DFT results

YCl, two-dimensional crystal, parallel-stacked bilayer, Cl on top of Cl by vdW-DF2 -> adhesion energy between the two layers 0.189 J/m²
InMgSiN₃ (space group #9) by DFT (r2SCAN) -> m_e* 0.30 m0